DFT results

Within optB88-vdW, a sheet of HfZrSe2Te2 (Pm) (1 layer) is found to have a cleavage energy Ecl of 0.4 J m-2.
monoclinic In3Ga2Te3Se2 (C2/m) was studied in DFT-PBE, where its unit-cell parameter a equals 13.41 Å, its lattice constant b equals 6.000 Å, its unit-cell edge length c equals 9.502 Å and its β angle of the conventional unit cell equals 134.6 degrees.
Within PBE+D3(BJ), TaSTe (R3m) is found to have a unit-cell parameter a of 3.467 Å, a unit-cell edge length c of 18.96 Å, a ρ of 8.595 g/cc, an avg. NN distance rNN of 2.574 Å and a mean interlayer spacing ⟨d⟩ of 6.322 Å.
Within DFT (r2SCAN), monoclinic CoPt3Ge2Si2 (Pm) is found to have a DOS near EF (about ±0.4 eV) of 0.256 states/eV per atom.